orthorhombic NiGe (Pnma), (100) surface, 10.8 Å film
functional: PBEsol
density of electronic states g(E) within roughly 0.2 eV on either side of the Fermi level: 0.465 states/eV per atom

LaMn2Si2 (I4/mmm), (101) surface, 11.3 Å film
functional: PBE
density of electronic states g(E) within roughly 0.2 eV on either side of the Fermi level: 0.773 states/eV per atom
spin polarization P close to the Fermi level: -15.04 %
largest local spin magnetic moment μ_spin: 2.866 μ_B

MnP-type PdSi (Pnma), (100) surface, 8.3 Å film
functional: WC
density of electronic states g(E) within roughly 0.2 eV on either side of the Fermi level: 0.371 states/eV per atom

Ni₂GeSi (P2₁, #4), (100) slab, film 9.2 angstroms in thickness
functional: LDA
density of electronic states g(E) within roughly 0.2 eV on either side of the Fermi level: 0.384 states/eV per atom

Ca2CuO3, (001) film, about 12 Å thick
functional: PBE
remark: doubtful
density of electronic states g(E) within roughly 0.2 eV on either side of the Fermi level: 0.121 states/eV per atom

WGeSi (Cmcm, #63), (010) slab, film 16.1 angstroms in thickness
functional: WC
density of electronic states g(E) within roughly 0.2 eV on either side of the Fermi level: 0.475 states/eV per atom

Ga₂GeTe (R3m, #160)
functional: LDA
density of electronic states g(E) within roughly 0.2 eV on either side of the Fermi level: 0.075 states/eV per atom

intermetallic SrLa (P6̄m2, #187), (112̄0) slab, film 7.7 angstroms in thickness
functional: optB88-vdW
density of electronic states g(E) within roughly 0.2 eV on either side of the Fermi level: 1.767 states/eV per atom